1. the gas-phase reaction InH2(NCO) → InH + HNCO: r²SCAN-D4//PBE0-D3(BJ) (remark: not checked against measurements) ΔH_rxn at 298 K 85.9 kJ/mol
2. gas-phase reaction cyclo[C(CH2CH3)(SiH3)CHCHCHCH] → cyclo[CH(CH2CH3)CHCHCHCH] + SiH2: CCSD(T)//PBE0-D3(BJ) (remark: not checked against measurements) Δ_rH(298 K) 240.3 kJ/mol
3. metathesis reaction ReCl5 + AlH3 → ReHCl4 + AlH2Cl in the gas phase: PW6B95-D3(BJ)//ωB97X-D3(BJ) (remark: not checked against measurements; strong spin-orbit coupling is left out) Δ_rH(298 K) -98.3 kJ/mol
4. gas-phase reaction AlH(CH3)F → Al(CH3) + HF: ωB97M-V//PBE0-D3(BJ) (remark: not checked against measurements) Δ_rH(298 K) 292.2 kJ/mol
5. Cu + CH3Cl product channel of the gas-phase CuCl + CH3 reaction: PW6B95-D3(BJ)//ωB97X-D3(BJ) (remark: the same calculation in ωB97M-V missed its lab check on transition metals' reaction enthalpies) Δ_rH(298 K) 0.8 kJ/mol
6. gas-phase reaction Zr(N(CH3)2)3Cp → Zr(N(CH3)2)3 + Cp: ωB97M-V//PBE0-D3(BJ) (remark: not checked against measurements) Δ_rH(298 K) 412.0 kJ/mol
7. gas-phase reaction Al(iPr-amd)(CH3)2 → Al(CH3CH(CH3)NC(CH3)NCHCH3)(CH3)2 + CH3, iPr-amd: N,N'-diisopropylacetamidinate: ωB97M(2)//PBE0-D3(BJ) (remark: not checked against measurements) Δ_rH(298 K) 332.6 kJ/mol
8. gas-phase reaction CH3C(O)OH + Si(O)(OSiH3)3 → CH2C(O)OH + Si(OH)(OSiH3)3, second reactant: a molecular model of a non-bridging oxygen, which is an Si-O radical; surface modeled: silica: PW6B95-D3(BJ)//ωB97X-D3(BJ) (remark: not checked against measurements) Δ_rH(298 K) -92.4 kJ/mol
9. metathesis reaction SnCl4 + AlI3 → SnCl3I + AlClI2 in the gas phase: r²SCAN-D4//ωB97X-D3(BJ) (remark: not checked against measurements) Δ_rH(298 K) -33.6 kJ/mol
10. gas-phase reaction CoCp(CO)2 → Co(CO)2 + Cp: ωB97M-V//PBE0-D3(BJ) (remark: not checked against measurements; unsure, as CCSD(T) disagrees) Δ_rH(298 K) 325.6 kJ/mol
11. WOF4 + H2 → WH(OH)F4 (addition, gas phase): r²SCAN-D4//ωB97X-D3(BJ) (remark: not checked against measurements) Δ_rH(298 K) 107.7 kJ/mol
12. gas-phase reaction Hacac → CH3CCC(CH3)O + H2O, Hacac: acetylacetone (enol): PBE0-D3(BJ) (remark: not checked against measurements) Δ_rH(298 K) 204.8 kJ/mol, reaction entropy at 298 K and 1 bar 177 J/(mol K)
13. gas-phase reaction SiH2Br2 + H2O → SiHBr2(OH) + H2: PBE0-D3(BJ) ΔH_rxn at 298 K -87.6 kJ/mol, reaction entropy at 298 K and 1 bar -24 J/(mol K)
14. the gas-phase reaction SiCl3(CH2CH2CH3) + cyclo[CH2SiH2CH2SiH2] → SiCl2(CH2CH2CH3)(CH2SiH2CH2SiH2Cl), second reactant: a molecular model of a carbosilane ring of two Si; surface modeled: a low-k organosilicate: ωB97M-V//ωB97X-D3(BJ) (remark: not checked against measurements) Δ_rH(298 K) -105.5 kJ/mol, Δ_rG(100 °C, 1 bar) -43.2 kJ/mol, Δ_rG(200 °C, 1 bar) -25.1 kJ/mol, Δ_rG(300 °C, 1 bar) -6.9 kJ/mol, Δ_rG(400 °C, 1 bar) 11.4 kJ/mol
15. gas-phase reaction Ge(OEt)4 + H2O → Ge(OH)(OEt)3 + EtOH: ωB97M(2)//PBE0-D3(BJ) (remark: not checked against measurements) ΔH_rxn at 298 K 5.8 kJ/mol
16. gas-phase reaction CH3C(O)OH + cyclo[OSiH2OSiH2OSiH2OSiH2] → CH3C(O)OSiH2OSiH2OSiH2OSiH2OH, second reactant: a molecular model of a siloxane ring of four Si; surface modeled: silica: ωB97M-V//ωB97X-D3(BJ) (remark: not checked against measurements) Δ_rH(298 K) -11.4 kJ/mol, Δ_rG(100 °C, 1 bar) 48.8 kJ/mol, Δ_rG(200 °C, 1 bar) 65.3 kJ/mol, Δ_rG(300 °C, 1 bar) 81.6 kJ/mol, Δ_rG(400 °C, 1 bar) 97.7 kJ/mol